MgZn4Se2Te3 in R3m, +2% uniaxial strain along [1-100], other dimensions held by GGA-PBEsol -> calculated band-gap energy 0.54 eV
Al₉Nb₂W in Fmmm, no. 69 by GGA-PBEsol -> mean atomic volume 15.4 Å^3/atom
Ag₂CuMg in I4/mmm, no. 139, -2.4% biaxial strain in the (110) plane by HSE12s -> D(E) averaged from about 0.2 eV below to about 0.2 eV above EF 0.243 states/eV per atom, average vF 14.96 10⁵ m/s, energy difference ΔE with respect to the unstrained lattice 8.369 meV/atom, avg. in-plane stress (+ = tension) -3.255 GPa
Rb2TaNbO6 in R3m by LDA (remark: doubtful) -> hole conductivity effective mass (directional harmonic mean) 1.403 m_e